Calculated properties

| crystal | case | method | remark | average ICOHP of the intact Ga–As back bonds before surface modification (lifted surface Ga bonded to 2 added Br) [eV] | mean post-modification ICOHP of the unbroken back bonds to arsenic for a lifted surface gallium atom bonded to 2 of the added bromine atoms [eV] |
|---|---|---|---|---|---|
| Br-adsorbed GaAs(110) (θ = 5.9 Br/nm², initially adsorbate-free surface) | simulation cell with a 1.35 nm² cross-section parallel to the surface | r2SCAN+rVV10 | a rebuilt layer, which a real surface needn't reach; from a provisional projection | -5.55 | -4.69 |